{"compound": "yttrium chromium carbide Y₂Cr₂C₃", "space_group": "C2/m, no. 12", "method": "r2SCAN meta-GGA", "bulk modulus K [GPa]": 154}
{"compound": "iridium diphosphide", "space_group": "P2₁/c, no. 14", "method": "r2SCAN meta-GGA", "bulk modulus K [GPa]": 208}
{"compound": "zirconium titanium nitride ZrTi₂N₃", "space_group": "Immm, no. 71", "method": "r2SCAN meta-GGA", "bulk modulus K [GPa]": 275}
{"compound": "RhZnIn2", "space_group": "P63/mmc", "method": "r2SCAN meta-GGA", "bulk modulus K [GPa]": 114}
{"compound": "Hf-Mo-Zn compound Hf₃Mo₂Zn", "space_group": "Cmmm, no. 65", "method": "r2SCAN meta-GGA", "bulk modulus K [GPa]": 145}
{"compound": "gold indium sulfide AuInS₂", "space_group": "I4̄2m, no. 121", "method": "r2SCAN+rVV10", "bulk modulus K [GPa]": 28}
{"compound": "TlEuPS₄", "space_group": "Pnma, no. 62", "method": "r2SCAN+rVV10", "bulk modulus K [GPa]": 29}
{"compound": "Sr4CuGa3", "space_group": "Pmm2", "method": "r2SCAN meta-GGA", "bulk modulus K [GPa]": 31}